With GGA-PBEsol, we obtain for Y₂MnS₄ (Fd3̄m) (+1% [001] uniaxial strain) an electron effective mass of 0.23 m_e.